First-principles data

1. cubic Al1 Ir1 [Pm3̄m], glide on (110) with slip vector 1/2[11̄1], under 2% compressive biaxial strain in the plane: RPBE on r²SCAN geometries (remark: not checked against measurements) generalized stacking fault energy (GSFE) at the end of the slip path, relaxed only normal to the fault plane 1077 mJ/m²
2. cubic Al1 Rh1 [Pm3̄m], glide on (110) with slip vector 1/2[11̄1], under 3% compressive strain along the plane's normal, counting the work against that constant stress: LDA on r²SCAN geometries (remark: not checked against measurements) generalized stacking fault energy (GSFE) at the end of the slip path, relaxed only normal to the fault plane 1686 mJ/m²